Simulation summary

When the initial uptake of PCl3 with no inhibitor on bare Si(100), with buckled dimers (p(2×2)) versus amorphous HfO2 with 6.7 OH per nm² (precursor at 10 Pa) is calculated with transition-state theory on optB88-vdW//r²SCAN+rVV10 (no better than guessing on published processes) (remark: r2SCAN+rVV10 missed its lab check on sticking probabilities; first steps on ideal surfaces, not a film's selectivity; one patch of a glass that a learned potential made; this approach missed its lab check on selectivity; uptake on bare Si may be too high), the rate of uptake on bare silicon normalised to that on HfO₂ (log10 of the ratio, 600 °C) is 3.9.